{"compound": "Ge-for-In substitution at the TiN/InP interface, TiN(001) ∥ InP(001)", "system": "0.72×10¹⁴ per cm²", "method": "r²SCAN", "remark": "a nearly equal site gives another shift; an idealized interface; this method failed its lab check on Si and Ge", "E_seg (relative to bulk InP) [eV]": -0.37}
{"compound": "As_Si at the CoSi2(110)/Si(110) interface", "system": "1.59×10¹⁴ per cm²", "method": "r²SCAN", "remark": "the contact is strongly strained; an idealized interface; this method failed its lab check", "interfacial segregation energy (Si bulk reference) [eV]": -0.56, "E_seg (relative to bulk CoSi2) [eV]": -0.71, "transfer energy from bulk Si to bulk CoSi2 [eV]": 0.15}
{"compound": "Ge/Si0.25Ge0.75(001) heterojunction with an interfacial Ge or Si atom replaced by S", "system": "1.59×10¹⁴ per cm²", "method": "HSE", "remark": "the alloy is an ordered stand-in", "E_seg (relative to bulk Si0.25Ge0.75) [eV]": -0.02, "interfacial segregation energy (Ge bulk reference) [eV]": -0.17, "partition energy ΔE (in Ge − in Si0.25Ge0.75) [eV]": 0.16}
{"compound": "As substituting for Si at the C49-TiSi2(131)/Si(111) interface", "system": "1.3×10¹⁴ per cm²", "method": "HSE", "remark": "the reference site may not be converged; an idealized interface; the same calculation in r2SCAN failed its lab check", "interfacial segregation energy (Si bulk reference) [eV]": -1.25, "segregation energy from bulk C49-TiSi2 [eV]": -1.28, "partitioning energy of the impurity between C49-TiSi2 and Si, referenced to bulk Si [eV]": 0.03}
{"compound": "Mn substituting for Al or Ga at the AlN/GaN(0001) interface", "system": "2.85×10¹⁴ per cm²", "method": "r²SCAN", "remark": "a nearly equal site gives another shift", "E_seg (relative to bulk GaN) [eV]": -0.03, "E_seg (relative to bulk AlN) [eV]": 0.03, "partitioning energy (bulk AlN minus bulk GaN) [eV]": -0.06, "change in the band offsets of AlN relative to GaN [eV]": -0.17}
{"compound": "V substituting for Si at the SiO2/4H-SiC(0001) interface", "system": "1.74×10¹⁴ per cm²", "method": "HSE", "remark": "an idealized interface; this method failed its lab check", "E_seg (bulk 4H-SiC → interface) [eV]": -0.84, "dopant-induced potential step at the SiO2/SiC interface (positive when SiO2 bands rise relative to SiC) [eV]": -0.17}
{"compound": "Ga in place of Si at the interface of C54-TiSi2(311) on Si(111)", "system": "0.43×10¹⁴ per cm²", "method": "r²SCAN", "remark": "the contact is strongly strained; the reference site may not be converged; an idealized interface; this method failed its lab check", "interfacial segregation energy (Si bulk reference) [eV]": -1.03, "segregation energy from bulk C54-TiSi2 [eV]": -0.74}
{"compound": "tellurium replacing germanium or silicon at the interface of NiSi0.5Ge0.5(10-1) on Si0.5Ge0.5(111)", "system": "1.88×10¹⁴ per cm²", "method": "r²SCAN", "remark": "an idealized interface; this method failed its lab check", "E_seg (relative to bulk Si0.5Ge0.5) [eV]": -2.29, "E_seg (relative to bulk NiSi0.5Ge0.5) [eV]": -1.46, "partitioning energy (bulk NiSi0.5Ge0.5 minus bulk Si0.5Ge0.5) [eV]": -0.84, "electron Schottky barrier height shift, doped minus undoped [eV]": -0.07}
{"compound": "Ga_Ge at the GeO2/Ge(001) heterointerface", "system": "0.78×10¹⁴ per cm²", "method": "r²SCAN", "remark": "an idealized interface; this method failed its lab check", "interfacial segregation energy (Ge bulk reference) [eV]": -0.16}
{"compound": "P substituting for Ge at the Y3Ge5(0001)/Ge(111) interface", "system": "1.2×10¹⁴ per cm²", "method": "HSE", "remark": "an idealized interface; the same calculation in r2SCAN failed its lab check", "interfacial segregation energy (Ge bulk reference) [eV]": -0.60, "E_seg (relative to bulk Y3Ge5) [eV]": 0.48, "transfer energy from bulk Ge to bulk Y3Ge5 [eV]": -1.09}
{"compound": "Ge substituting for Si at the Sc3Si5(11-20)/Si(001) interface", "system": "0.56×10¹⁴ per cm²", "method": "r²SCAN", "remark": "an idealized interface; this method failed its lab check", "interfacial segregation energy (Si bulk reference) [eV]": -0.22, "E_seg (relative to bulk Sc3Si5) [eV]": -0.16, "electron Schottky barrier height shift, doped minus undoped [eV]": 0.01}
{"compound": "Na as an interstitial at the interface of SiO2 on Si(110), graded model", "system": "1.59×10¹⁴ per cm²", "method": "HSE", "remark": "an idealized interface; this method failed its lab check", "interfacial segregation energy (Si bulk reference) [eV]": -2.31}
{"compound": "nitrogen replacing germanium or silicon at the interface of NiSi0.5Ge0.5(010) on Si0.5Ge0.5(001)", "system": "1.62×10¹⁴ per cm²", "method": "HSE", "remark": "another sort of site lies lower; a lone dopant may differ; an idealized interface; the same calculation in r2SCAN failed its lab check", "E_seg (relative to bulk Si0.5Ge0.5) [eV]": -1.81, "E_seg (relative to bulk NiSi0.5Ge0.5) [eV]": -3.03, "partitioning energy (bulk NiSi0.5Ge0.5 minus bulk Si0.5Ge0.5) [eV]": 1.22, "electron Schottky barrier height shift, doped minus undoped [eV]": -0.03}
{"compound": "Al in place of Si at the interface of PdSi(001) on Si(111)", "system": "1.3×10¹⁴ per cm²", "method": "HSE", "remark": "an idealized interface; the same calculation in r2SCAN failed its lab check", "interfacial segregation energy (Si bulk reference) [eV]": -2.23, "E_seg (relative to bulk PdSi) [eV]": -0.12, "transfer energy from bulk Si to bulk PdSi [eV]": -2.11, "electron Schottky barrier height shift, doped minus undoped [eV]": 0.04}
{"compound": "H as an interstitial at the interface of Au(001) on InP(001)", "system": "1.43×10¹⁴ per cm²", "method": "HSE", "remark": "an idealized interface; the same calculation in r2SCAN failed its lab check on Si and Ge", "E_seg (relative to bulk InP) [eV]": -1.51, "interfacial segregation energy (Au bulk reference) [eV]": -0.65, "partition energy ΔE (in Au − in InP) [eV]": -0.87}
{"compound": "Ge substituting for Si at the Er3Si5(11-21)/Si(001) interface", "system": "1.69×10¹⁴ per cm²", "method": "r²SCAN", "remark": "an idealized interface; this method failed its lab check", "interfacial segregation energy (Si bulk reference) [eV]": -0.24, "E_seg (relative to bulk Er3Si5) [eV]": -0.19, "transfer energy from bulk Si to bulk Er3Si5 [eV]": -0.05, "electron Schottky barrier height shift, doped minus undoped [eV]": 0.00}